{"formula": "cubic diamond (C)", "case": "aluminum-oxygen pair (Al_C–O_C), charge -2, spin 1/2, about C1 symmetry, nucleus: C with 4 C at 1.53 to 1.55 Å, 2.33 Å from the atom with the most spin", "xc": "PBEsol on HSE06 geometries", "isotropic ¹³C hyperfine coupling constant [MHz]": 21.3, "¹³C anisotropic hyperfine parameter b (A∥ = a + 2b) [MHz]": 1.72, "net unpaired spin inside the atomic Voronoi polyhedron [electrons]": 0.018}
{"formula": "4H-SiC", "sg": "P6_3mc", "case": "complex formed by antisite silicon on the carbon sublattice and a vanadium substitutional on silicon, 4H polytype, charge -1, spin 1, on the quasi-cubic site of C and the quasi-cubic site of Si, about C3v symmetry, nucleus: C with 3 Si at 1.83 to 1.84 Å and 1 V at 2.00 Å, 2.0 Å from the atom with the most spin, mean of 3 alike", "xc": "DFT-HSE06", "isotropic ¹³C hyperfine coupling constant [MHz]": -10.3, "¹³C anisotropic hyperfine parameter b (A∥ = a + 2b) [MHz]": 1.47, "net unpaired spin inside the atomic Voronoi polyhedron [electrons]": 0.010, "Ns↑ − Ns↓ in the atom's PAW sphere [electrons]": -0.003, "p-orbital spin population in the atom's PAW sphere [electrons]": -0.011}